Computed values

| Compound | Space group | Case | Theory | Remark | Result |
|---|---|---|---|---|---|
| rhombohedral InCoF6 | R-3, no. 148 | - | r2SCAN+rVV10 | doubtful: the cell's symmetry or starting geometry may have kept it from a lower structure | spin polarization near the Fermi level -99.97 % |
| tetragonal EuGa2Al2 | I4/mmm, no. 139 | (100) slab, 6.3 Å thin film | HSE | doubtful | spin polarization near the Fermi level -13.11 % |
| Eu | P63/mmc | (10-11) surface, 11.6 Å film | GGA-PBEsol | - | spin polarization near the Fermi level 41.30 %; largest atomic spin magnetic moment 7.308 Bohr magnetons |
| cubic UAuCu4 | F-43m, no. 216 | neutral gold antisite on the uranium site, calculated in a cell of 24 atoms | GGA-PBEsol | not the ground state | spin polarization near the Fermi level 58.84 % |
| rhombohedral Pt3Ni | R-3m, no. 166 | (11-20) slab, 6.8 Å thin film | GGA-PBEsol | - | spin polarization near the Fermi level -20.13 %; largest atomic spin magnetic moment 0.839 Bohr magnetons |
| Sc3Ru2Co | C2/m | Fe substituting for Ru, 1 in 8 | HSE | - | spin polarization near the Fermi level -24.19 %; largest atomic spin magnetic moment 3.319 Bohr magnetons |
| rhombohedral MgVF6 | R-3, no. 148 | sulfur incorporated on the fluorine sublattice, 1-in-24 replacement | SOGGA | - | spin polarization near the Fermi level 91.98 %; total spin moment m_s of the cell 3 Bohr magnetons; largest atomic spin magnetic moment 0.968 Bohr magnetons |
| VSnS4 | P2/c | sheet, 1 layer | LDA | doubtful: differences from other cells or methods may come from unequal k-meshes, smearings or other settings | spin polarization near the Fermi level 72.83 % |